## PbSbAsO6 (No. 149)
TPSS results
remark: doubtful: it includes the strain energy of another functional's geometry
mixing enthalpy with respect to P-31m PbSb2O6 and P-31m PbAs2O6: 13.32 meV per atom